DFT results

PBEsol run on RbVSe2 (space group I-4m2) finished: E_f = -0.76 eV atom⁻¹
HSE06 run on Y3IrZn2 (space group P4/mmm) finished: E_f = -0.59 eV atom⁻¹